Computed values

Calculations on monoclinic C7H12Cl6N6O6 in C2, monoclinic (at 2 GPa) with rVV10 yield a lowest optical phonon at the zone centre (negative if imaginary) of 55.80 cm⁻¹.

With HSE12s, we obtain for cubic Pd3Se4 in Fd-3m, cubic a lowest optical phonon at the zone centre (negative if imaginary) of 85.78 cm⁻¹.

Calculations on CdBi2O4 in C2/m with DFT (PBEsol) yield a lowest optical phonon at the zone centre (negative if imaginary) of -25.72 cm⁻¹, a mean electronic relative permittivity of 6.738 and a long-wavelength refractive index (mean over directions) of 2.596.

Calculations on tetragonal CO2 in P42/mnm, tetragonal (at 4 GPa) with r2SCAN+D3(BJ) yield a lowest optical phonon at the zone centre (negative if imaginary) of 145.9 cm⁻¹.